* Cu adatom on suspended single-layer 1H-MoS<sub>2</sub> with a single Nb_Mo substitution, adatom at its adsorption site, supercell with 81 sheet atoms: r2SCAN+rVV10 ε<sub>HOMO</sub> relative to E<sub>vac</sub> on the atom's side -5.86 eV, lowest unoccupied molecular orbital (LUMO) energy with respect to the vacuum on the atom's side of the sheet -4.12 eV
* one Au atom on free-standing pristine monolayer 1T-PtS2, where it lands, in a periodic sheet of 48 atoms: r2SCAN+rVV10 (remark: the spin state depends on the k-mesh) ε<sub>HOMO</sub> relative to E<sub>vac</sub> on the atom's side -5.44 eV, lowest unoccupied molecular orbital (LUMO) energy with respect to the vacuum on the atom's side of the sheet -5.12 eV
* one tantalum atom on an unsupported 1H-phase MoSe<sub>2</sub> monolayer with one selenium vacancy on the upper side, adsorbed from above, 80-atom sheet supercell: HSE06+rVV10 on r2SCAN+rVV10 geometries ε<sub>HOMO</sub> relative to E<sub>vac</sub> on the atom's side -4.51 eV, lowest unoccupied molecular orbital (LUMO) energy with respect to the vacuum on the atom's side of the sheet -3.72 eV
* isolated V atom on suspended single-layer h-BN containing a hexavacancy whose 6 edge atoms are each passivated by one H, adatom at its adsorption site, supercell with 72 sheet atoms: HSE06+rVV10 on r2SCAN+rVV10 geometries ε<sub>HOMO</sub> relative to E<sub>vac</sub> on the atom's side -3.53 eV, lowest unoccupied molecular orbital (LUMO) energy with respect to the vacuum on the atom's side of the sheet -2.02 eV
* single W atom on a freestanding hexagonal-phase SiO<sub>2</sub> bilayer, pristine, adatom at its adsorption site, supercell with 84 sheet atoms: r2SCAN+rVV10 ε<sub>HOMO</sub> relative to E<sub>vac</sub> on the atom's side -4.22 eV, lowest unoccupied molecular orbital (LUMO) energy with respect to the vacuum on the atom's side of the sheet -2.55 eV
* Pd adatom on suspended single-layer 1H-MoS<sub>2</sub> with a single Re_Mo substitution, adatom at its adsorption site, supercell with 81 sheet atoms: HSE06+rVV10 on r2SCAN+rVV10 geometries (remark: the spin state depends on the k-mesh) ε<sub>HOMO</sub> relative to E<sub>vac</sub> on the atom's side -4.57 eV, lowest unoccupied molecular orbital (LUMO) energy with respect to the vacuum on the atom's side of the sheet -4.13 eV
* isolated Al atom on free-standing monolayer 1H-MoS<sub>2</sub> stretched biaxially by 2%, with two closest-spaced S vacancies on opposite faces, adatom at its adsorption site, supercell with 79 sheet atoms: HSE06+rVV10 on r2SCAN+rVV10 geometries ε<sub>HOMO</sub> relative to E<sub>vac</sub> on the atom's side -5.87 eV, lowest unoccupied molecular orbital (LUMO) energy with respect to the vacuum on the atom's side of the sheet -4.73 eV
* one rhenium atom on an unsupported 1H-phase MoS<sub>2</sub> monolayer with one sulfur vacancy on the upper side, adsorbed from above, 80-atom sheet supercell: r2SCAN+rVV10 ε<sub>HOMO</sub> relative to E<sub>vac</sub> on the atom's side -5.70 eV, lowest unoccupied molecular orbital (LUMO) energy with respect to the vacuum on the atom's side of the sheet -4.23 eV
* 1T-PtS<sub>2</sub> monolayer, free-standing, with one top-side S point vacancy and one Bi atom, adsorbed from above, 47-atom sheet supercell: HSE06+rVV10 on r2SCAN+rVV10 geometries ε<sub>HOMO</sub> relative to E<sub>vac</sub> on the atom's side -6.13 eV, lowest unoccupied molecular orbital (LUMO) energy with respect to the vacuum on the atom's side of the sheet -5.54 eV
* single Hf atom on freestanding 1H-WS<sub>2</sub> monolayer with two adjacent S vacancies in the top S layer, adsorbed from above, 79-atom sheet supercell: r2SCAN+rVV10 ε<sub>HOMO</sub> relative to E<sub>vac</sub> on the atom's side -5.33 eV, lowest unoccupied molecular orbital (LUMO) energy with respect to the vacuum on the atom's side of the sheet -4.21 eV
* one Pb atom on free-standing pristine hexagonal bilayer SiO2, where it lands, in a periodic sheet of 84 atoms: r2SCAN+rVV10 ε<sub>HOMO</sub> relative to E<sub>vac</sub> on the atom's side -3.97 eV, lowest unoccupied molecular orbital (LUMO) energy with respect to the vacuum on the atom's side of the sheet -2.99 eV
* single In atom on freestanding 1H-WSe<sub>2</sub> monolayer with two adjacent Se vacancies in the top Se layer, adsorbed from above, 79-atom sheet supercell: r2SCAN+rVV10 ε<sub>HOMO</sub> relative to E<sub>vac</sub> on the atom's side -4.74 eV, lowest unoccupied molecular orbital (LUMO) energy with respect to the vacuum on the atom's side of the sheet -4.20 eV